DFT results

tetragonal As2 Ca1 Ni2 [P4/nmm] (biaxial ε∥ = -3%, (001) plane) was studied in DFT (r2SCAN), where its a-axis length equals 3.998 angstrom, its c-axis length equals 9.835 angstrom, its theoretical density equals 6.492 g cm⁻³, its avg. NN distance rNN equals 2.499 angstrom, its shortest Ni nearest-neighbour distance equals 2.354 angstrom and its largest Ni–ligand distance in the first coordination shell equals 2.391 angstrom.